Simulation summary

tetragonal ScPt2Au (#139) / r²SCAN / nearest-neighbour Pt–Au distance: 2.85 Å / nearest-neighbour Sc–Pt distance: 2.85 Å
orthorhombic SrMgCu (#71) / r²SCAN / shortest Cu–Cu distance: 2.33 Å / nearest-neighbour Mg–Cu distance: 2.85 Å / nearest-neighbour Sr–Cu distance: 3.20 Å
orthorhombic Tl2InPaS5 (#36) / r²SCAN+rVV10 / nearest-neighbour In–S distance: 2.39 Å / nearest-neighbour Pa–S distance: 2.56 Å / nearest-neighbour Tl–S distance: 3.00 Å
rhombohedral YMg2Pd4Zn (#166) / r²SCAN / nearest-neighbour Pd–Zn distance: 2.55 Å / nearest-neighbour Mg–Pd distance: 2.65 Å / nearest-neighbour Y–Pd distance: 2.90 Å
monoclinic Na2TlOsBr8 (#10) / r²SCAN+rVV10 / nearest-neighbour Os–Br distance: 2.50 Å / nearest-neighbour Tl–Br distance: 2.80 Å / nearest-neighbour Na–Br distance: 2.88 Å
orthorhombic Ta5Ga2Sn (#69) / r²SCAN / shortest Ta–Ta distance: 2.53 Å / shortest Ga–Ga distance: 2.58 Å / nearest-neighbour Ta–Ga distance: 2.66 Å / nearest-neighbour Ta–Sn distance: 2.83 Å
hexagonal Ba2RhCuSb2 (#187) / r²SCAN+rVV10 / nearest-neighbour Cu–Sb distance: 2.60 Å / nearest-neighbour Rh–Sb distance: 2.60 Å / nearest-neighbour Ba–Rh distance: 3.57 Å
La4AgC (C2/c) / r²SCAN / nearest-neighbour La–C distance: 2.44 Å / nearest-neighbour La–Ag distance: 3.26 Å
monoclinic Cu6Au2Al (#12) / r²SCAN / shortest Cu–Cu distance: 2.47 Å / nearest-neighbour Cu–Au distance: 2.59 Å / nearest-neighbour Cu–Al distance: 2.61 Å
cubic MoFe3 (#223) / r²SCAN / shortest Fe–Fe distance: 2.33 Å / nearest-neighbour Mo–Fe distance: 2.61 Å
Tl3Cd2NiF9 (P-3m1) / r²SCAN+U / nearest-neighbour Ni–F distance: 2.01 Å / nearest-neighbour Cd–F distance: 2.21 Å / nearest-neighbour Tl–F distance: 3.03 Å
orthorhombic LuCuB5O10 (#72) / r²SCAN+U / nearest-neighbour B–O distance: 1.34 Å / nearest-neighbour Cu–O distance: 1.97 Å / nearest-neighbour Lu–O distance: 2.22 Å
orthorhombic Y2IrB10 (#55) / r²SCAN / shortest B–B distance: 1.65 Å / nearest-neighbour Ir–B distance: 2.21 Å / nearest-neighbour Y–B distance: 2.89 Å
tetragonal La2IrGa10 (#139) / r²SCAN / shortest Ga–Ga distance: 2.44 Å / nearest-neighbour Ir–Ga distance: 2.55 Å / nearest-neighbour La–Ga distance: 3.24 Å
monoclinic Na2CoPd2O6 (#12) / r²SCAN+U / nearest-neighbour Pd–O distance: 2.01 Å / nearest-neighbour Co–O distance: 2.05 Å / nearest-neighbour Na–O distance: 2.37 Å
monoclinic Y2MgCo2 (#15) / r²SCAN / shortest Co–Co distance: 2.19 Å / nearest-neighbour Mg–Co distance: 2.68 Å / nearest-neighbour Y–Co distance: 2.87 Å
monoclinic NiIrAs6 (#12) / r²SCAN / nearest-neighbour Ni–As distance: 2.39 Å / nearest-neighbour Ir–As distance: 2.45 Å
La4Ni3Pt (Pmm2) / r²SCAN / shortest Ni–Ni distance: 2.70 Å / nearest-neighbour Ni–Pt distance: 2.87 Å / nearest-neighbour La–Ni distance: 2.92 Å / nearest-neighbour La–Pt distance: 3.01 Å
orthorhombic RbLa2CuSe3S (#63) / r²SCAN+rVV10 / nearest-neighbour Cu–S distance: 2.43 Å / nearest-neighbour Cu–Se distance: 2.46 Å / nearest-neighbour La–S distance: 2.81 Å / nearest-neighbour La–Se distance: 2.96 Å / nearest-neighbour Rb–S distance: 3.36 Å
orthorhombic SrBeTh2N4 (#63) / r²SCAN / nearest-neighbour Be–N distance: 1.63 Å / nearest-neighbour Th–N distance: 2.30 Å / nearest-neighbour Sr–N distance: 2.72 Å
trigonal KInZrBr6 (#163) / r²SCAN+rVV10 / nearest-neighbour Zr–Br distance: 2.63 Å / nearest-neighbour In–Br distance: 3.20 Å / nearest-neighbour K–Br distance: 3.24 Å
orthorhombic Yb3CoSn6 (#63) / r²SCAN / nearest-neighbour Co–Sn distance: 2.48 Å / shortest Sn–Sn distance: 2.96 Å / nearest-neighbour Yb–Sn distance: 3.16 Å
C14H15ClN2 (P21) / r²SCAN+rVV10 / nearest-neighbour H–N distance: 1.02 Å / nearest-neighbour C–H distance: 1.08 Å / nearest-neighbour C–N distance: 1.15 Å / shortest C–C distance: 1.38 Å / nearest-neighbour C–Cl distance: 1.74 Å
LaPdAg (Pmma) / r²SCAN / shortest Ag–Ag distance: 2.68 Å / nearest-neighbour Pd–Ag distance: 2.70 Å / nearest-neighbour La–Pd distance: 3.14 Å
orthorhombic Y2Ni3Si5 (#72) / r²SCAN / nearest-neighbour Ni–Si distance: 2.27 Å / nearest-neighbour Y–Si distance: 2.85 Å
triclinic C14H13N3O7 (#2) / r²SCAN+rVV10 / nearest-neighbour H–N distance: 1.03 Å / nearest-neighbour H–O distance: 1.03 Å / nearest-neighbour C–H distance: 1.08 Å / nearest-neighbour C–O distance: 1.22 Å / nearest-neighbour O–N distance: 1.23 Å / shortest C–C distance: 1.37 Å
orthorhombic CaLaY14 (#38) / r²SCAN / shortest Y–Y distance: 3.57 Å / nearest-neighbour Ca–Y distance: 3.64 Å / nearest-neighbour La–Y distance: 3.64 Å
orthorhombic Y3Cu2Ga9 (#71) / r²SCAN / nearest-neighbour Cu–Ga distance: 2.47 Å / shortest Ga–Ga distance: 2.53 Å / nearest-neighbour Y–Ga distance: 3.01 Å
MgTa5Ru6 (Immm) / r²SCAN / nearest-neighbour Ta–Ru distance: 2.70 Å / nearest-neighbour Mg–Ru distance: 2.73 Å
orthorhombic Ba2Cu5Al5 (#38) / r²SCAN / nearest-neighbour Cu–Al distance: 2.51 Å / nearest-neighbour Ba–Cu distance: 3.30 Å / nearest-neighbour Ba–Al distance: 3.32 Å
KNaVO3 (C2/c) / r²SCAN+U / nearest-neighbour V–O distance: 1.71 Å / nearest-neighbour Na–O distance: 2.29 Å / nearest-neighbour K–O distance: 2.75 Å
hexagonal LaY2Co6 (#191) / r²SCAN / shortest Co–Co distance: 2.22 Å / nearest-neighbour Y–Co distance: 3.06 Å / nearest-neighbour La–Co distance: 3.08 Å